DFT results

wurtzite AlN (space group P6$_{3}$mc, hexagonal), Li$_\text{Al}$–O$_\text{N}$ complex, charge +1, spin 1, about Cs symmetry, nucleus: Al with 4 N at 1.87 to 1.89 Å, 1.89 Å from the atom with the most spin, mean of 2 alike, the lower in isotropic coupling's size of 2 such | PBEsol on HSE06 geometries (remark: the isotropic part lacks core polarization) | isotropic ²⁷Al hyperfine coupling a: -9.62 MHz | axial ²⁷Al hyperfine coupling b (A∥ = a + 2b): 0.59 MHz
alpha-Al2O3 (space group R-3c), Ca on Al's site, charge 0, spin 1/2, about C1 symmetry, nucleus: Al with 6 O at 1.80 to 2.15 Å, 1.86 Å from the atom with the most spin | HSE06 (remark: the isotropic part lacks core polarization) | isotropic ²⁷Al hyperfine coupling a: -24.1 MHz | axial ²⁷Al hyperfine coupling b (A∥ = a + 2b): 0.54 MHz